Simulation summary

Zr2COI2 in P2/c, No. 13 was studied in r2SCAN+D4, where its magnetic moment equals 0.0 μB/atom.